Calculated properties

According to r2SCAN, the (101) face of LiMgBN2 [I-4m2, no. 119] (remark: may be polar) has a surface energy of 1.0 J/m².
According to r2SCAN, the (213) face of Cu2BeGeS4 [I-4, no. 82] (remark: may be polar) has a surface energy of 0.7 J/m².
At the r2SCAN level, the (130) face of Ba2BeP2 [Ibam, no. 72] shows a surface energy of 0.4 J/m².
At the r2SCAN level, the (001) face of MgNi4O6 [Cmcm, no. 63] shows a surface energy of 1.3 J/m².